amorphous phase of In-Ga-Zn-O with 3:2:1 cation stoichiometry, H atom (neighbours Ga at 1.69 Å (which has 4 O), In at 1.91 Å (5 O); nearest O at 2.51 and 2.60 Å) at an O vacancy with one H 6.8 Å away (charge +1; as H on metal; the missing O was bonded to 2 In, 1 Ga and 1 Zn; the metals nearest to the vacant site are Zn at 1.9 Å, In at 1.9 Å, Ga at 2.3 Å, In at 2.5 Å and In at 3.4 Å) by DFT (r2SCAN) (remark: such values missed their lab check, which had only other elements; a learned potential made the glass; includes a lasting rearrangement of the glass) → ²H quadrupole coupling C_Q (eQV_zz/h) 0.068 MHz, η (EFG) 0.15
otherwise hydrogen-covered silicon (110) face, band of the Si-H stretch of SiH bonded to three Si (4 modes per cell) beside the reacting site before the step SiCl4(g) → SiCl3* + Cl* (at two bonded surface atoms (bare Si and bare Si)), 1.3 nm² cell by r²SCAN+rVV10 → position of the band's lowest-lying mode in the harmonic approximation 2134 1/cm, highest harmonic frequency in the band 2157 1/cm
amorphous Ga-Zn-O with Ga:Zn = 2:1, O atom (bonded to 2 Ga at 1.79 Å), defect-free, quenched sample 7 by HSE06 on r²SCAN geometries (remark: such values missed their lab check; a learned potential made the glass) → ¹⁷O C_Q -5.40 MHz
porous carbon-doped oxide (SiCOH) with a methyl-to-silicon ratio of 2:3 (Si27C18O45H54 supercell), reaction Si-CH3 + HBr → Si-Br + CH4 of one molecule with one Si-CH3 bond, at one 1.84 Å bond picked for a low transition state, with the attacked Si bonded to 3 O and 1 C, and the leaving C to 3 H and 1 Si at angles of 111°, 111° and 111° to the bond by rev-vdW-DF2 on r²SCAN+rVV10 geometries (remark: not checked against measurements; the glass is a bond-switching model) → pre-reaction complex (PRC) formation energy from the free gas molecule and the empty glass host -0.40 eV
Co/Si-terminated CoSi(100) with one Co atom 0.1 Å below the surface replaced by Nb by BEEF-vdW on rescaled rev-vdW-DF2 geometries (remark: the same calculation in rev-vdW-DF2 missed its lab check on pure metals; the clean slab may be magnetic) → ΔE for host + Nb(s) → host with Nb replacing one Co + Co(s, ferromagnetic) 0.96 eV
single Cl atom inserted into amorphous Ta75Si25, mean over cells, without zero-point energy by DFT (r2SCAN) (remark: not checked against measurements; a most stable site has a host atom moved to another place, and a lower one may have been missed; the glass itself settled at a site, which makes this unsure; a learned potential made the glass) → E_sol (most stable site, per atom, vs. Cl2 gas) 0.69 eV
amorphous In-Ga-Zn oxide (In:Ga:Zn = 5:1:3), O atom (bonded to 1 In, 1 Ga and 1 Zn; 3.61 Å from the defect) at interstitial H (charge +1; as a hydroxyl; nearest metals In at 2.5 Å, In at 2.6 Å, Zn at 2.6 Å, In at 2.7 Å and Zn at 2.7 Å) by DFT (r2SCAN) (remark: such values missed their lab check; a learned potential made the glass) → ¹⁷O C_Q 5.37 MHz, η (EFG) 0.08
α-cristobalite SiO2(101) with a single-silanol density of 4.9 nm⁻², band of the O-H stretch of OH bonded to Si (the higher in wavenumber of 2 such; one mode per cell) at the reacting site before the step La-O-H* + HfCl4 → La-O-HfCl3* + HCl (earlier: LaCp3 binds at O-H and loses Cp as CpH, then H2O replaces the grafted group's Cp with OH, releasing CpH (twice)), 1.6 nm² cell by DFT (PBEsol) (remark: not checked against measurements; other bonds also changed, which the equation doesn't show; rough, from few k-points) → IR intensity per cell summed over both in-plane directions 18 km/mol
Si on Ga's site with added H near the interface of amorphous Al2O3 on β-Ga2O3(-201), 2.3 Å into the β-Ga2O3 from interface 1 by hybrid DFT (HSE06) (remark: one site in one model; its depth differs with its charge) → total spin magnetization in charge state +2 0.00 μ_B
adsorbed CH2C(C)O → adsorbed CH2CC + adsorbed O on η2-CuAl(001) with Al/Cu termination, lattice axes labelled so that b < c < a by harmonic transition-state theory on RPBE//rev-vdW-DF2 (remark: the surface itself rearranges) → log10 of the forward rate constant in s⁻¹ at 200 °C -1.2, log10 of the forward rate constant in s⁻¹ at 300 °C 1.4, log10 of the forward rate constant in s⁻¹ at 400 °C 3.2, 300 °C reverse rate constant per site at unit coverages, log10(k/s⁻¹) 0.4
amorphous phase of In-Ga-Zn-O with 2:1:1 cation stoichiometry, O atom (of a hydroxyl; neighbours Ga at 1.87 Å (which has 4 O), In at 2.17 Å (6 O); H at 0.983 Å; 0.98 Å from the defect) at interstitial H (charge +1; as a hydroxyl; nearest metals Ga at 2.3 Å, In at 2.6 Å, In at 2.8 Å, Ga at 3.1 Å and In at 3.2 Å) by LAK with a full core hole on r²SCAN geometries (remark: such values missed their lab check; a learned potential made the glass; includes a lasting rearrangement of the glass) → O K-edge XANES onset shift (same atom, with defect minus without) 2.71 eV, centre-of-gravity shift of the O K-edge absorption spectrum with respect to the same atom in the defect-free cell 1.02 eV
clean Ge(111)-(2×2) with adatoms, reaction GaCl3(g) → GaCl2* + Cl* (dissociative adsorption; GaCl2 goes to the Ge rest atom and Cl to the Ge adatom) at an adatom and the nearest rest atom (bare Ge and bare Ge), 1.66 nm² cell by RPBE//r²SCAN+rVV10 (remark: r2SCAN+rVV10 missed its lab check on barriers) → activation barrier relative to the adsorbed state 0.18 eV, energy of the transition state above the separated reactants -0.63 eV, activation energy for the back reaction 0.09 eV
an extra Ta atom in amorphous W39Si23N38, relaxed from the largest voids, mean over sites by DFT (r2SCAN) (remark: a learned potential made the glass) → QTAIM charge of Ta at the equilibrium position 1.79 e, volume of the Bader basin of Ta at its resting site 13.0 Å3, magnetic moment of Ta at rest (not at a saddle point) 0 μ_B, nearest-neighbour distance from Ta at its equilibrium position 2.07 Å
CO on CO-precovered Mo(321) (precoverage 9.0 nm⁻²), 1.11 nm² cell by rev-vdW-DF2 (remark: the surface itself rearranges; the layer rearranges into a lower form than its reference; the search may have missed a lower arrangement of the layer) → closest C(ads)–Mo(surf) contact 2.14 Å, closest O(ads)–Mo(surf) contact 2.06 Å, r(C–O) within the adsorbate 1.47 Å
Ni at the Mo(110)/TaN(0001) coincidence interface with Ta-terminated WC-type TaN, substituting on the most open Mo site, one solute atom per 1.05 nm², matched at 15:14 surface cells, rotated by 0.4°, TaN strained by 1.4% and -0.7% by DFT (r2SCAN) (remark: not checked against measurements; an idealized interface, with no sites tried inside the TaN) → segregation energy ΔE_seg from a bulk Mo substitutional site (negative if bound) -0.20 eV
an In dangling bond (backed by two P and one O) with added OH near the interface of HfO2 on In-terminated InP(001), 1.0 Å into the InP from interface 2, the lower cation-terminated (001) face of InP against HfO2 by hybrid DFT (HSE06) (remark: one site in one model; the carrier is trapped on other atoms nearby; the site was built around H, so may be tight; a lower structure may be missing; the passivant also bonds to other atoms; its depth differs with its charge; not checked against measurements) → E_bind (>0 = bound) relative to free OH•, charge 0 before and after 3.60 eV
bare Nb(110) following iodine adsorption, 1.1 × 10¹⁴ cm⁻² I added, reaction 1/2 I2(g) → I(surface), 0.92 nm² cell by r²SCAN+rVV10 (remark: this method missed its lab check) → average reaction energy from zero to this coverage -3.26 eV
amorphous Ti54Si36C10, melt-quenched by DFT (PBEsol) (remark: some light atoms bonded to each other; a learned potential made the glass) → volumetric mass density 4.34 g/cc
amorphous In-Ga-O with In:Ga = 1:2, O atom (bonded to 3 Ga; 2.57 Å from the defect) at interstitial H (charge -1; as H on metal; nearest metals Ga at 1.8 Å, In at 2.0 Å, In at 2.1 Å, Ga at 3.0 Å and Ga at 3.6 Å) by LAK on r²SCAN geometries (remark: such values missed their lab check; a learned potential made the glass; usually not the lowest form at this charge) → ¹⁷O C_Q 4.53 MHz
baddeleyite-type HfO2, Rh incorporated on the Hf sublattice, charge +1, spin 1, about C1 symmetry, nucleus: Rh with 6 O at 1.84 to 2.14 Å, part of the defect and with the most spin by hybrid DFT (HSE06) → spin density integrated over the atom's Voronoi cell 1.148 electrons, PAW-sphere s spin population of the atom 0.003 electrons, p-orbital spin population in the atom's PAW sphere 0.001 electrons, d contribution to the site's PAW-sphere spin magnetisation 1.133 electrons, f component of the site's PAW-sphere spin magnetisation 0.001 electrons
W_Zr substitutional defect in amorphous Ni50Zr50, mean over sites by PBEsol on r²SCAN geometries (remark: not checked against measurements; a learned potential made the glass; only 2 sites gave a value) → substitutional energy with respect to bulk tungsten and bulk zirconium 1.01 eV
Si2H6 on Si-terminated NbSi2(10-12) with 9.1 Cl atoms per nm² preadsorbed, 1.53 nm² cell by rev-vdW-DF2 (remark: this method missed its lab check on clean surfaces; the surface itself rearranges; the layer rearranges into a lower form than its reference; an adsorbed state may be short-lived; it may split as it lands; the layer has a lower arrangement that the search missed; the search may have missed a lower arrangement of the layer; may include a further rebuilding of the surface; it binds differently on the clean surface) → change in adsorbate binding energy from the clean surface (positive = weakened, negative = strengthened) 0.65 eV
amorphous In-Ga-Zn oxide (In:Ga:Zn = 2:1:2), Zn atom (bonded to 4 O; 3.79 Å from the defect) at an O vacancy (charge 0; the missing O was bonded to 1 In, 1 Ga and 1 Zn; nearest metals Ga at 1.7 Å, Zn at 1.8 Å, Zn at 2.6 Å, In at 2.9 Å and Ga at 3.7 Å) by DFT (r2SCAN) (remark: such values missed their lab check; a learned potential made the glass) → ⁶⁷Zn quadrupolar coupling constant C_Q 22.9 MHz, η (EFG) 0.88
one Si atom on free-standing graphene with a six-atom hole (one ring) by HSE06-D3(BJ) on r²SCAN+rVV10 geometries (remark: r2SCAN+rVV10 missed the one such barrier measured; the top is no saddle, but the path's highest minimum; only between two bound sites, not for getting free; leaving the opening costs more; partly strain, at r2SCAN+rVV10's lattice constant) → energy barrier from its landing spot through the sheet to the opposite side 0.00 eV